Within optB88-vdW, a thin (11-20)-oriented layer of MgZn3Te4 (~11 Å thick) is found to have a calculated band gap of 2.2 eV.
W2Pt4Ni3 (No. 12) was studied in PET-OMat-S (machine-learned potential) (remark: without LO-TO splitting), where its highest Γ-point phonon frequency equals 222 cm-1.